Relaxed structures from a DFT study of interstitial Cr in Bi3SbTe6 (R-3m)

They can include metastable forms and reference structures, such as a clean host or a free molecule. Learned potentials proposed many of the starting structures, and made any amorphous part.

A periodic cell (Bi18CrSb6Te36, charge +4, net moment 2 μB), relaxed in DD-RSH-CAM:
61
Lattice="-4.3691 -2.5225 -10.4233 8.7383 5.045 -10.4233 0 -15.1351 0" pbc="T T T"
Bi 4.446 -0.06 -18.83
Sb 4.315 -7.54 -18.749
Te 2.1 1.214 -17.233
Te 4.337 -10.011 -17.067
Te 2.232 -6.307 -17.07
Te 4.385 -2.529 -17.04
Te 4.422 2.554 -14.261
Te 2.274 -8.787 -14.216
Te 6.503 -8.761 -14.206
Te -0.002 -5.063 -14.234
Te 4.348 -5.086 -14.202
Te 6.632 -1.208 -14.218
Te 0.018 -12.748 -14.092
Te 2.077 -1.176 -14.091
Bi -2.24 -11.355 -12.45
Bi 2.296 -11.313 -12.473
Bi 0.044 -7.607 -12.499
Sb 4.375 -7.506 -12.52
Bi 2.149 -3.83 -12.454
Bi 6.543 -3.729 -12.501
Bi 4.46 0.078 -12.47
Bi 6.604 3.813 -12.513
Bi -2.169 -3.879 -12.442
Sb -0.014 -0.01 -12.191
Te 4.381 -10.069 -10.476
Te 6.573 1.262 -10.475
Te -2.206 -13.872 -10.373
Te 0.012 -10.11 -10.425
Te -2.169 -6.334 -10.424
Te 2.184 -6.306 -10.424
Te 6.539 -6.28 -10.424
Te -0.009 -2.538 -10.375
Te 4.358 -2.501 -10.426
Te 2.184 1.262 -10.424
Sb 4.386 2.531 -8.655
Bi -0.086 -12.688 -8.375
Bi 2.217 -8.78 -8.404
Bi 6.541 -8.732 -8.407
Bi 2.073 -1.3 -8.379
Bi 6.615 -1.255 -8.4
Bi -2.172 -8.885 -8.349
Sb 0 -5.103 -8.323
Bi 4.329 -5.008 -8.349
Bi -2.233 -1.289 -8.338
Te 2.295 -11.433 -6.756
Te 4.351 0.137 -6.76
Te -0.053 -15.164 -6.588
Te -2.264 -11.407 -6.631
Te 4.37 -7.552 -6.619
Te 0.021 -7.521 -6.648
Te -2.136 -3.854 -6.642
Te 2.101 -3.825 -6.631
Cr 4.369 2.522 -5.213
Te -0.011 -10.084 -3.809
Te 2.136 -6.3 -3.778
Te 0.038 -2.6 -3.782
Te 2.269 1.311 -3.616
Sb 0.052 -5.074 -2.1
Bi -0.076 -12.553 -2.02
Te 0.002 -7.567 -0.001
Te 0.001 0.001 -0.002

A periodic cell (Bi18CrSb6Te36, charge -2, net moment 2 μB), relaxed in DD-RSH-CAM with forces of up to 0.12 eV/Å left:
61
Lattice="-4.3691 -2.5225 -10.4233 8.7383 5.045 -10.4233 0 -15.1351 0" pbc="T T T"
Sb 4.346 -7.577 -18.8
Bi 4.366 -0.011 -18.759
Te 4.374 -9.991 -17.066
Te 2.221 -6.338 -17.069
Te 4.354 -2.54 -16.965
Te 2.398 1.384 -16.902
Te 0.008 -5.053 -14.319
Te 4.421 2.552 -14.287
Te 0.029 -12.596 -14.215
Te 2.257 -8.791 -14.183
Te 6.485 -8.78 -14.222
Te 4.383 -5.097 -14.23
Te 2.214 -1.246 -14.213
Te 6.623 -1.217 -14.184
Bi -2.204 -11.327 -12.521
Bi 2.275 -11.304 -12.462
Bi 0.004 -7.551 -12.481
Bi -2.168 -3.77 -12.528
Bi 2.196 -3.811 -12.522
Bi 6.57 -3.788 -12.483
Bi 4.456 0.055 -12.461
Bi 6.582 3.8 -12.49
Sb 4.403 -7.59 -12.418
Sb 0.117 0.067 -12.361
Te -2.187 -13.882 -10.445
Te -0.003 -10.101 -10.428
Te 4.387 -10.099 -10.402
Te -2.185 -6.303 -10.433
Te 2.192 -6.317 -10.43
Te 6.557 -6.308 -10.433
Te -4.363 -2.519 -10.422
Te -0.008 -2.521 -10.445
Te 4.358 -2.519 -10.428
Te 8.732 -2.51 -10.431
Te 2.146 1.239 -10.445
Te 6.555 1.282 -10.402
Bi -0.096 -12.659 -8.378
Bi -2.229 -8.815 -8.392
Bi 2.181 -8.816 -8.367
Sb -0.02 -5.06 -8.377
Bi 4.359 -5.09 -8.393
Bi -2.193 -1.267 -8.381
Bi 2.097 -1.32 -8.376
Bi 6.563 -1.27 -8.366
Sb 4.237 -12.687 -8.338
Bi 6.542 -8.825 -8.335
Te -0.044 -15.159 -6.555
Te -2.261 -11.378 -6.647
Te 2.075 -11.33 -6.586
Te -0.01 -7.52 -6.644
Te -2.097 -3.829 -6.641
Te 2.124 -3.836 -6.649
Te 4.331 -0.106 -6.582
Te 4.346 -7.571 -6.54
Cr 4.413 2.547 -5.33
Te -0.004 -10.079 -3.894
Te 2.106 1.215 -3.931
Te 2.147 -6.268 -3.805
Te 0.008 -2.606 -3.797
Bi 0.02 -12.605 -2.104
Sb -0.002 -5.005 -1.995

A periodic cell (Bi18CrSb6Te36, charge -2, net moment 4 μB), relaxed in DD-RSH-CAM:
61
Lattice="-4.3691 -2.5225 -10.4233 8.7383 5.045 -10.4233 0 -15.1351 0" pbc="T T T"
Sb 4.348 -7.592 -18.827
Bi 4.356 0 -18.722
Te 4.38 -9.978 -17.089
Te 2.243 -6.338 -17.096
Te 4.352 -2.538 -16.964
Te 2.404 1.388 -16.836
Te 0.008 -5.055 -14.311
Te 4.439 2.564 -14.271
Te 0.014 -12.621 -14.203
Te 2.254 -8.791 -14.197
Te 6.464 -8.778 -14.182
Te 4.363 -5.125 -14.188
Te 2.184 -1.244 -14.201
Te 6.62 -1.218 -14.197
Bi -2.172 -3.755 -12.558
Bi -2.208 -11.335 -12.483
Bi 2.259 -11.316 -12.49
Bi -0.011 -7.556 -12.501
Bi 2.188 -3.812 -12.483
Bi 6.558 -3.798 -12.502
Bi 4.437 0.047 -12.488
Sb 4.405 -7.591 -12.393
Sb 0.123 0.071 -12.363
Bi 6.589 3.805 -12.44
Te 2.142 1.237 -10.451
Te -2.186 -13.882 -10.44
Te -0.003 -10.102 -10.426
Te 4.383 -10.11 -10.401
Te -2.191 -6.287 -10.435
Te 2.19 -6.309 -10.434
Te 6.567 -6.321 -10.435
Te -4.354 -2.514 -10.407
Te -0.007 -2.519 -10.439
Te 4.357 -2.519 -10.425
Te 6.543 1.284 -10.401
Sb 4.205 -12.705 -8.373
Bi -2.214 -8.804 -8.375
Bi 2.181 -8.799 -8.404
Sb -0.031 -5.051 -8.404
Bi 4.376 -5.082 -8.376
Bi -2.19 -1.265 -8.414
Bi 6.577 -1.279 -8.403
Bi -0.084 -12.659 -8.35
Bi 6.548 -8.84 -8.298
Bi 2.102 -1.309 -8.348
Te 0.002 -7.502 -6.671
Te -2.082 -3.83 -6.667
Te -2.26 -11.372 -6.645
Te 2.117 -11.328 -6.634
Te 2.13 -3.84 -6.645
Te 4.356 -0.073 -6.63
Te 4.348 -7.576 -6.542
Te -0.039 -0.023 -6.541
Cr 4.425 2.554 -5.361
Te 2.108 1.218 -3.986
Te -0.006 -10.077 -3.887
Te 2.11 -6.27 -3.762
Te -0.002 -2.624 -3.759
Bi 0.031 -12.616 -2.135
Sb -0.002 -5.002 -1.97
Te 0 -7.561 -0.011

A periodic cell (Bi18CrSb6Te36, charge -4, net moment 4 μB), relaxed in DD-RSH-CAM with forces of up to 0.13 eV/Å left:
61
Lattice="-4.3691 -2.5225 -10.4233 8.7383 5.045 -10.4233 0 -15.1351 0" pbc="T T T"
Sb 4.423 -7.563 -18.799
Bi 4.268 -0.061 -18.815
Te 2.034 -13.908 -17.11
Te 4.349 -10.061 -17.072
Te 2.274 -6.309 -17.103
Te 4.362 -2.561 -17.025
Te 4.408 2.541 -14.363
Te 0.017 -12.624 -14.263
Te 6.508 -8.798 -14.275
Te 2.264 -8.714 -14.257
Te 4.405 -5.029 -14.267
Te 2.119 -1.243 -14.265
Te 6.741 -1.236 -14.295
Te -0.002 -5.145 -14.18
Bi 2.228 -11.357 -12.566
Bi 2.231 -3.784 -12.559
Bi 4.437 0.018 -12.611
Bi -2.165 -11.31 -12.494
Bi 6.547 -11.318 -12.521
Sb 4.422 -7.649 -12.453
Bi 6.475 -3.742 -12.454
Sb 0.119 0.062 -12.454
Bi 0.036 -7.65 -12.405
Bi -2.135 -3.876 -12.387
Te 2.27 1.248 -10.679
Te -2.142 -13.9 -10.455
Te 4.362 -9.992 -10.524
Te 6.494 1.263 -10.482
Te 0.075 -10.197 -10.377
Te -4.338 -10.128 -10.4
Te 8.711 -10.093 -10.404
Te -2.2 -6.351 -10.406
Te 2.197 -6.268 -10.405
Te 6.531 -6.266 -10.441
Te 0.015 -2.492 -10.437
Te 4.321 -2.437 -10.436
Bi 0.271 -12.832 -8.444
Bi 6.499 -8.814 -8.387
Bi 2.166 -8.73 -8.433
Sb -0.012 -5.032 -8.414
Bi 4.364 -5.006 -8.372
Bi 6.569 -1.272 -8.437
Bi -2.177 -8.919 -8.338
Bi -2.18 -1.27 -8.344
Bi 2.173 -1.167 -8.278
Sb 3.934 -12.39 -8.174
Te -2.141 -11.486 -6.704
Te 0.005 -7.499 -6.661
Te -2.187 -3.85 -6.698
Te 2.077 -3.821 -6.668
Te 4.349 -7.49 -6.601
Cr 2.181 -13.799 -6.448
Te 4.44 -0.407 -6.42
Te 2.165 -10.962 -6.305
Te -0.241 -0.205 -6.184
Te -0.014 -10.036 -3.774
Te 2.155 -6.244 -3.759
Te 0.012 -2.619 -3.757
Te 2.231 1.254 -3.66
Bi 0.03 -12.522 -1.98
Sb -0.024 -5.029 -1.992

A periodic cell (Bi18CrSb6Te36, charge -1, net moment 3 μB), relaxed in DD-RSH-CAM with forces of up to 0.12 eV/Å left:
61
Lattice="-4.3691 -2.5225 -10.4233 8.7383 5.045 -10.4233 0 -15.1351 0" pbc="T T T"
Sb 4.351 -7.587 -18.82
Bi 4.375 -0.015 -18.774
Te 4.382 -9.996 -17.101
Te 2.238 -6.332 -17.103
Te 4.358 -2.532 -17.002
Te 2.381 1.375 -16.938
Te 0.009 -5.062 -14.272
Te 0.012 -12.644 -14.171
Te 2.264 -8.803 -14.175
Te 6.478 -8.781 -14.177
Te 4.366 -5.12 -14.182
Te 2.164 -1.235 -14.17
Te 6.615 -1.203 -14.177
Te 4.418 2.55 -14.25
Bi -2.205 -11.316 -12.49
Bi 2.253 -11.331 -12.472
Bi 6.588 -11.33 -12.455
Bi -0.004 -7.573 -12.493
Bi -2.161 -3.777 -12.524
Bi 2.205 -3.819 -12.491
Bi 6.547 -3.783 -12.495
Bi 4.421 0.049 -12.472
Sb 4.404 -7.608 -12.387
Sb 0.093 0.053 -12.345
Te 2.131 1.229 -10.451
Te -2.194 -13.871 -10.426
Te -0.002 -10.102 -10.423
Te 4.385 -10.098 -10.415
Te -2.182 -6.296 -10.438
Te 2.19 -6.304 -10.437
Te 6.564 -6.308 -10.439
Te -4.356 -2.516 -10.417
Te -0.003 -2.533 -10.425
Te 4.359 -2.517 -10.424
Te 6.554 1.281 -10.416
Bi -0.075 -12.648 -8.368
Bi -2.208 -8.821 -8.382
Bi 2.177 -8.779 -8.412
Bi 6.543 -8.815 -8.351
Bi 4.366 -5.067 -8.384
Sb -0.027 -5.05 -8.397
Bi -2.19 -1.265 -8.401
Bi 2.116 -1.308 -8.366
Bi 6.591 -1.292 -8.412
Sb 4.233 -12.689 -8.292
Te -2.262 -11.373 -6.666
Te 0.003 -7.51 -6.68
Te -2.098 -3.819 -6.678
Te 2.128 -3.842 -6.667
Te 2.084 -11.289 -6.64
Te 4.355 -7.57 -6.579
Te 4.372 -0.123 -6.634
Te -0.027 -0.015 -6.574
Cr 4.409 2.543 -5.401
Te 2.143 1.238 -3.896
Te -0.009 -10.076 -3.848
Te 2.116 -6.271 -3.758
Te 0.003 -2.611 -3.753
Bi 0.017 -12.596 -2.1
Sb -0.016 -4.996 -1.965
Te 0.004 -7.564 -0.014

A periodic cell (Bi18CrSb6Te36, charge +4, net moment 2 μB), relaxed in DD-RSH-CAM:
61
Lattice="-4.3691 -2.5225 -10.4233 8.7383 5.045 -10.4233 0 -15.1351 0" pbc="T T T"
Bi 4.375 0.009 -19.013
Sb 4.33 -7.515 -18.827
Te 4.378 -9.997 -17.104
Te 2.253 -6.34 -17.079
Te 4.351 -2.486 -17.054
Te 2.175 1.177 -17.143
Cr 4.373 0.009 -15.639
Te 0.043 -5.027 -14.281
Te 2.291 -8.83 -14.193
Te 6.491 -8.799 -14.205
Te 4.36 -5.132 -14.172
Te 4.386 2.494 -14.215
Te -0.028 -12.674 -14.15
Te 2.135 -1.194 -14.114
Te 6.563 -1.176 -14.137
Bi -2.223 -11.308 -12.467
Bi 0.052 -7.573 -12.541
Sb 4.416 -7.617 -12.482
Bi 2.18 -3.832 -12.468
Bi 6.524 -3.795 -12.465
Bi -2.116 -3.741 -12.527
Bi 6.636 3.791 -12.46
Sb -0.079 -15.077 -12.431
Bi 2.159 -11.369 -12.448
Bi 4.363 -0.001 -12.264
Te -2.16 -6.335 -10.512
Te -2.19 -13.873 -10.441
Te -0.001 -10.09 -10.424
Te 4.389 -10.1 -10.442
Te 2.189 -6.305 -10.41
Te 6.557 -6.304 -10.428
Te 0.001 -2.526 -10.426
Te 4.357 -2.531 -10.361
Te 8.717 -2.515 -10.409
Te 6.553 1.263 -10.426
Te 2.157 -13.847 -10.343
Sb 0.085 -5.1 -8.459
Bi -2.185 -16.351 -8.368
Bi 2.22 -8.877 -8.373
Bi -2.159 -8.806 -8.391
Bi 6.587 -8.82 -8.38
Bi 6.469 -1.268 -8.383
Sb 4.262 2.436 -8.432
Bi -0.052 -12.604 -8.305
Bi 4.379 -5.115 -8.316
Bi 2.119 -1.304 -8.321
Te -2.292 -11.352 -6.661
Te 2.233 -11.413 -6.658
Te 0.028 -7.501 -6.708
Te -2.133 -3.853 -6.742
Te 2.097 -3.879 -6.656
Te -0.042 -15.153 -6.564
Te 4.4 -7.623 -6.598
Te 4.325 0.057 -6.648
Te 2.268 -13.786 -3.786
Te -0.031 -10.034 -3.83
Te 2.138 -6.246 -3.77
Te 0.043 -2.577 -3.784
Bi -0.005 -12.54 -2.114
Sb 0.106 -4.955 -2.021
Te 0.013 -15.123 -0.065
